First-principles data

r2SCAN run on wurtzite GaN with 16.7% La on the cation sublattice, (0001) film at -1% biaxial strain, one quasi-random Ga40La8N48 cell, single domain (remark: not checked against measurements) finished: piezoelectric coefficient e33 = 0.71 C m⁻², piezoelectric coefficient e31 = -0.57 C m⁻², piezoelectric coefficient e15 = -0.50 C m⁻², effective thin-film piezoelectric coefficient e31,f = -0.82 C m⁻²
HSE06 ΔSCF run on amorphous SiO2 film on a β-Ga2O3(001) substrate, Ga atom (bonded to 6 O at 1.89 to 2.12 Å; 1.9 Å into the β-Ga2O3 from the interface) in a stack (remark: atoms' shifts narrowly missed their lab check; one small model of the interface) finished: Ga 2p XPS chemical shift from the mean line in the interior of the β-Ga2O3 layer = 0.39 eV
detailed balance with unit sticking on RPBE//rev-vdW-DF2 run on CO adsorbed on the Ru (10-11) facet (remark: the same calculation in rev-vdW-DF2 missed its lab check on binding energies) finished: base-10 logarithm of the desorption rate constant in s⁻¹ at 200 °C = -0.9, base-10 logarithm of the desorption rate constant in s⁻¹ at 300 °C = 2.0, base-10 logarithm of the desorption rate constant in s⁻¹ at 400 °C = 4.0
PBEsol ΔSCF on r2SCAN+rVV10 geometries run on hydroxylated m-HfO2(-111) with terminal and bridging OH coverages of 2.3 and 2.3 nm⁻², surface Hf atom (bonded to 6 O; 2.1 Å below the adsorbate-free surface's top heavy atom) beside the adsorbed product of the step O-H* + (O)2Hf(NMe2)2* → (O)3Hf(NMe2)* + HNMe2 (earlier: Hf(NMe2)4 binds at O-H and loses NMe2 as HNMe2, then the grafted group loses NMe2 as HNMe2 to another O-H), coverage 0.76 per nm² (remark: its lab check passed, but had no case like this; its calibration, in a metal, may not carry over; the product may have lower forms; less sure for a transition metal in a compound) finished: BE(Hf 4f7/2) relative to E_vac of the surface prior to adsorption (single-line experimental calibration) = 20.94 eV